Formula, Space group, Case, Functional, Remark, Result
hexagonal HfB2, -, -, revPBE, -, electronic density of states near the Fermi level (within about 0.2 eV) 0.099 states/eV per atom
fluorite-type SnO2, -, -, BLYP, -, electronic density of states near the Fermi level (within about 0.2 eV) 0.025 states/eV per atom; relative energy (rutile phase = 0) 270.8 meV per atom
kotulskite (PdTe), "P6_3/mmc, No. 194", -, DFT (r2SCAN), -, electronic density of states near the Fermi level (within about 0.2 eV) 0.505 states/eV per atom; ⟨vF⟩ 5.764 10⁵ m/s
Heusler LiAg2Sn, "Fm-3m, No. 225", -, DFT-PBEsol, -, electronic density of states near the Fermi level (within about 0.2 eV) 0.228 states/eV per atom; ⟨vF⟩ 12.15 10⁵ m/s; GH 21.17 GPa; isotropic Young's modulus in the Voigt–Reuss–Hill (VRH) scheme 58.04 GPa; second-order elastic constant C11 82.34 GPa; second-order elastic constant C12 71.28 GPa
LaAlGe, I41md, +1.2% biaxial strain in the (001) plane, revPBE, doubtful, electronic density of states near the Fermi level (within about 0.2 eV) 0.274 states/eV per atom
CdCuP, "P6_3/mmc, No. 194", -, DFT-PBE, -, electronic density of states near the Fermi level (within about 0.2 eV) 0.277 states/eV per atom
Ge3C, "P-4m2, No. 115", -, revPBE, -, electronic density of states near the Fermi level (within about 0.2 eV) 0.108 states/eV per atom; GH 58.23 GPa; isotropic Young's modulus in the Voigt–Reuss–Hill (VRH) scheme 141.0 GPa; second-order elastic constant C11 149.2 GPa; second-order elastic constant C12 41.66 GPa; second-order elastic constant C13 48.69 GPa
LaZn5, "P6/mmm, No. 191", -, LAK, -, electronic density of states near the Fermi level (within about 0.2 eV) 0.332 states/eV per atom
TiAgAl2, P4/mmm, -, DFT-PBE, -, "electronic density of states near the Fermi level (within about 0.2 eV) 0.495 states/eV per atom; ⟨vF⟩ 4.530 10⁵ m/s; unscreened plasma energy averaged over polarisation directions 4.285 eV; intraband plasma energy for polarisation parallel to the basal plane 3.891 eV; bare c-axis plasma frequency ωp,c 4.981 eV; mean ρ0 × λ over crystal directions 14.43 10⁻¹⁶ Ω m²"
LuAu2, I4/mmm, -, DFT-PBEsol, -, electronic density of states near the Fermi level (within about 0.2 eV) 0.316 states/eV per atom; ⟨vF⟩ 7.288 10⁵ m/s; GH 49.37 GPa; isotropic Young's modulus in the Voigt–Reuss–Hill (VRH) scheme 131.1 GPa; second-order elastic constant C11 154.1 GPa; second-order elastic constant C12 114.0 GPa
Ag3Sn, "Pm-3m, No. 221", -, DFT (r2SCAN), -, electronic density of states near the Fermi level (within about 0.2 eV) 0.301 states/eV per atom; ⟨vF⟩ 11.88 10⁵ m/s
hexagonal NiS, -, -, DFT-PBEsol, -, "electronic density of states near the Fermi level (within about 0.2 eV) 0.621 states/eV per atom; ⟨vF⟩ 3.673 10⁵ m/s; unscreened plasma energy averaged over polarisation directions 4.681 eV; intraband plasma energy for polarisation parallel to the basal plane 4.042 eV; bare c-axis plasma frequency ωp,c 5.751 eV; mean ρ0 × λ over crystal directions 10.37 10⁻¹⁶ Ω m²"
LaMg2, Fd-3m, on the lattice of LaAl2, DFT-PBE, -, electronic density of states near the Fermi level (within about 0.2 eV) 0.684 states/eV per atom
fcc Ca, -, -1.5% biaxial strain in the (001) plane, DFT (LDA), -, "electronic density of states near the Fermi level (within about 0.2 eV) 1.298 states/eV per atom; ⟨vF⟩ 3.385 10⁵ m/s; unscreened plasma energy averaged over polarisation directions 3.655 eV; intraband plasma energy for polarisation parallel to the basal plane 3.690 eV; bare c-axis plasma frequency ωp,c 3.583 eV; mean ρ0 × λ over crystal directions 12.34 10⁻¹⁶ Ω m²"
alpha-Zr, "P6_3/mmc, No. 194", -1% biaxial strain in the (0001) plane, DFT-PBEsol, -, "electronic density of states near the Fermi level (within about 0.2 eV) 1.041 states/eV per atom; ⟨vF⟩ 2.981 10⁵ m/s; unscreened plasma energy averaged over polarisation directions 4.179 eV; intraband plasma energy for polarisation parallel to the basal plane 3.937 eV; bare c-axis plasma frequency ωp,c 4.625 eV; mean ρ0 × λ over crystal directions 11.89 10⁻¹⁶ Ω m²"
Ti4Al2CN, "P-3m1, No. 164", -, DFT (r2SCAN), -, electronic density of states near the Fermi level (within about 0.2 eV) 0.442 states/eV per atom
PbAlGeH, "P3m1, No. 156", -, revPBE, -, electronic density of states near the Fermi level (within about 0.2 eV) 0.131 states/eV per atom
δ-TiH2, Fm-3m, -3% biaxial strain in the (001) plane, DFT (LDA), -, "electronic density of states near the Fermi level (within about 0.2 eV) 0.374 states/eV per atom; ⟨vF⟩ 2.503 10⁵ m/s; unscreened plasma energy averaged over polarisation directions 3.135 eV; intraband plasma energy for polarisation parallel to the basal plane 3.266 eV; bare c-axis plasma frequency ωp,c 2.856 eV; mean ρ0 × λ over crystal directions 15.17 10⁻¹⁶ Ω m²"
α-Sc, -, -, DFT (r2SCAN), -, electronic density of states near the Fermi level (within about 0.2 eV) 1.808 states/eV per atom; ⟨vF⟩ 2.539 10⁵ m/s
Mo, "Im-3m, No. 229", at 7.5 GPa, vdW-DF-C09, -, electronic density of states near the Fermi level (within about 0.2 eV) 0.619 states/eV per atom; ⟨vF⟩ 8.164 10⁵ m/s
rutile RuO2, -, +2% biaxial strain in the (001) plane, PW91, -, electronic density of states near the Fermi level (within about 0.2 eV) 0.640 states/eV per atom
LiCu2P2, "I4/mmm, No. 139", -, DFT (LDA), -, electronic density of states near the Fermi level (within about 0.2 eV) 0.191 states/eV per atom
Mg2Pb, "Fm-3m, No. 225", -, WC, -, electronic density of states near the Fermi level (within about 0.2 eV) 0.077 states/eV per atom
fluorite-type PtAl2, "Fm-3m, No. 225", +3% biaxial strain in the (110) plane, revPBE, -, electronic density of states near the Fermi level (within about 0.2 eV) 0.407 states/eV per atom; ⟨vF⟩ 9.617 10⁵ m/s; unscreened plasma energy averaged over polarisation directions 7.710 eV; mean ρ0 × λ over crystal directions 8.585 10⁻¹⁶ Ω m²; average in-plane stress (σxx + σyy)/2 (tensile > 0) 3.761 GPa